DFT results

With DFT (PBEsol), we obtain for the (100) surface plane of Pt₂GaSb in Pmn2₁, orthorhombic (t_film = 3.8 Å) a specific surface energy of 0.97 J/m².
As measured, the (001) surface of MgO (Fm-3m) has a surface energy of 1.15 J/m² (rock-salt, (001) face). Calculations on the (001) surface plane of periclase (MgO) (t_film = 10.4 Å) with DFT (PBEsol) (remark: doubtful: it includes the strain energy of another functional's geometry) yield a specific surface energy of 0.95 J/m².
With WC, we obtain for the (0001) surface plane of quartz-type GeO₂ (t_film = 5.7 Å) (remark: doubtful: it includes the strain energy of another functional's geometry) a specific surface energy of 1.75 J/m².
Calculations on the (0001) surface plane of Te-I (t_film = 6.0 Å) with PBE+D3(BJ) yield a specific surface energy of 0.36 J/m².
As measured, the (110) surface of GaP (F-43m) has a surface energy of 0.94 J/m² ((110) face, fracture energy, fracture experiments). With rSCAN, we obtain for the (110) surface plane of cubic GaP (t_film = 7.7 Å) a specific surface energy of 0.89 J/m².
With CHGNet 0.3.0 (machine-learned potential), we obtain for the (100) surface plane of ThRu₂Ge₂ in I4/mmm, tetragonal (t_film = 6.4 Å) a specific surface energy of 0.99 J/m².
Calculations on the (001) surface plane of rutile ZnF₂ in P4₂/mnm, tetragonal (t_film = 7.8 Å) with r2SCAN meta-GGA yield a specific surface energy of 0.88 J/m².
Calculations on the (11-20) surface plane of NiPd in R-3m, rhombohedral (t_film = 7.9 Å) with DFT (PBE) (remark: doubtful: it includes the strain energy of another functional's geometry) yield a specific surface energy of 1.67 J/m².
With DFT (PBE), we obtain for the (110) surface plane of CoFe in Pm-3m, cubic (t_film = 7.7 Å) (remark: doubtful: it includes the strain energy of another functional's geometry) a specific surface energy of 1.70 J/m².
Calculations on the (110) surface plane of zinc-blende BeS (t_film = 15.5 Å) with PET-MAD-S 1.6+D3(BJ) (machine-learned potential) yield a specific surface energy of 0.89 J/m².
With CHGNet 0.3.0 (machine-learned potential), we obtain for the (10-10) surface of NaInO2 in R-3m (5.7 Å film) a specific surface energy of 1.31 J/m².
Calculations on the (11-20) surface plane of ZnHgSSe in P3m1, trigonal (t_film = 8.3 Å) with DFT (PBE) yield a specific surface energy of 0.18 J/m².
Calculations on the (100) surface of TaMo2 in Fmmm (4.8 Å film) with r2SCAN+SOC (remark: doubtful: it includes the strain energy of another functional's geometry) yield a specific surface energy of 3.54 J/m².
With SCAN, we obtain for the (100) surface plane of LiBeAs in P4/nmm, tetragonal (t_film = 7.5 Å) (remark: doubtful: it includes the strain energy of another functional's geometry) a specific surface energy of 0.66 J/m².
Calculations on the (001) surface plane of rutile HfO₂ (t_film = 9.6 Å) with DFT (PBE) (remark: doubtful: it includes the strain energy of another functional's geometry) yield a specific surface energy of 1.87 J/m².
Experiment gives ZrO2 (monoclinic, P21/c) a mean surface energy of 2.9 J/m² (surface enthalpy, hydrated surface, averaged over facets, calorimetry on nanoparticles). With rigid-ion Morse (force field), we obtain for the (110) surface plane of anatase-type ZrO₂ (t_film = 4.2 Å) a specific surface energy of 2.71 J/m².
Calculations on the (111) surface of Cu2O in Pn-3m (7.2 Å film) with DFT (PBEsol) (remark: doubtful: it includes the strain energy of another functional's geometry) yield a specific surface energy of 1.09 J/m².
With DFT (PBEsol), we obtain for the (010) surface plane of SiGe₂N₄ in P2₁/m, monoclinic (t_film = 7.6 Å) a specific surface energy of 2.36 J/m².
Calculations on the (10-10) surface of TaNb2N3 in R32 (8.8 Å film) with DFT (PBEsol) yield a specific surface energy of 3.31 J/m².
With WC, we obtain for the (11-20) surface of Pd2BiSb in P-6m2 (10.5 Å film) (remark: doubtful: it includes the strain energy of another functional's geometry) a specific surface energy of 0.83 J/m².
With DFT (PBEsol), we obtain for the (0001) surface plane of Pt₂Ni in P-3m1, trigonal (t_film = 19.4 Å) a specific surface energy of 1.42 J/m².
With DFT (PBEsol), we obtain for the (110) surface of chalcopyrite MgSnAs2 in I-42d (8.6 Å film) a specific surface energy of 0.62 J/m².
With DFT (PBE), we obtain for the (001) surface of HfTiSi4 in C2/m (7.2 Å film) a specific surface energy of 1.57 J/m².
With PBE+D3, we obtain for the (100) surface plane of ordered Ge₀.₅Si₀.₅O₂ in Cmmm, orthorhombic (t_film = 12.3 Å) a specific surface energy of 1.48 J/m².
Calculations on the (001) surface plane of eta-AuSn₄ in Ccce, orthorhombic (t_film = 6.5 Å) with optB88-vdW (remark: doubtful: it includes the strain energy of another functional's geometry) yield a specific surface energy of 0.53 J/m².
With DFT (PBE), we obtain for the (11-20) surface plane of K₄ZnCSe in R3m, rhombohedral (t_film = 5.5 Å) a specific surface energy of 0.18 J/m².
With EAM (force field), we obtain for the (100) surface plane of PtCuAl₄ in I422, tetragonal (t_film = 12.3 Å) a specific surface energy of 1.25 J/m².
Calculations on the (10-10) surface plane of YGaPb in P-62m, hexagonal (t_film = 13.3 Å) with DFT-LDA (remark: doubtful: it includes the strain energy of another functional's geometry) yield a specific surface energy of 0.97 J/m².
With DFT (PBE), we obtain for the (11-20) surface of KLuS2 in R-3m (8.0 Å film) a specific surface energy of 0.60 J/m².
With PET-OMat-S (machine-learned potential), we obtain for the (11-20) surface of ZrNb3C2N2 in P3m1 (6.1 Å film) a specific surface energy of 2.54 J/m².
Calculations on the (11-20) surface plane of WC-type MoP (t_film = 6.4 Å) with revPBE (remark: doubtful: it includes the strain energy of another functional's geometry) yield a specific surface energy of 2.25 J/m².
Calculations on the (100) surface plane of LiYAlSi₂ in Imm2, orthorhombic (t_film = 6.0 Å) with DFT (PBE) yield a specific surface energy of 1.05 J/m².